First-principles data

compound, case, theory, remark, result
monoclinic Ga2O3, "(N_O–F_O) defect complex, charge +1, spin 1/2, on the O site with 3 Ga at a mean 1.91 Å and the O site with 3 Ga at a mean 1.87 Å, about C1 symmetry, nucleus: Ga with 4 O at 1.83 to 1.89 Å, 3.41 Å from the atom with the most spin", HSE06, the isotropic part lacks core polarization, gallium-69 contact hyperfine constant -6.46 MHz; dipolar hyperfine coupling T(⁶⁹Ga) (A∥ = A_iso + 2T) 0.40 MHz
amorphous InGaZnO4 of low density (5.53 g/cm³), "In atom (neighbours O at 2.13, 2.17, 2.17, 2.21 and 2.35 Å; nearest metal Zn at 3.06 Å; 2.86 Å from the defect) at interstitial H (charge +1; as a hydroxyl; nearest metals In at 2.6 Å, In at 2.6 Å, In at 2.7 Å, Ga at 2.8 Å and Ga at 2.8 Å)", HSE06 ΔSCF on r2SCAN geometries, "not checked against measurements; a learned potential made the glass; includes a lasting rearrangement of the glass; without the cell's charged background, about 0.2 eV higher per unit of positive charge", ΔEB(In 3d) with respect to the pristine-film In average 0.73 eV
clean copper (111) surface, "ordered monolayer of the thiol C4H10S (R-SH → RS* + ½ H2, R = butyl)", optB88-vdW on rev-vdW-DF2 geometries, "not checked against measurements; without the metal adatoms that real thiolates bind; a small difference, which magnifies errors", grafting energy per additional molecule between grafting densities of 3.64 and 4.55 nm⁻² (negative = favourable) -1.5 eV; grafting energy per additional molecule between grafting densities of 4.55 and 5.21 nm⁻² (negative = favourable) -1.3 eV
amorphous-phase In2O3, "O atom (bonded to 4 In; 3.48 Å from the defect) at an O vacancy holding one H (charge +1; as H on metal; the missing O was bonded to 4 In; nearest metals In at 1.8 Å, In at 2.6 Å, In at 2.6 Å, In at 3.6 Å and In at 3.6 Å)", r²SCAN, such values missed their lab check; a learned potential made the glass; includes a lasting rearrangement of the glass, C_Q(¹⁷O) 2.61 MHz; ηQ 0.60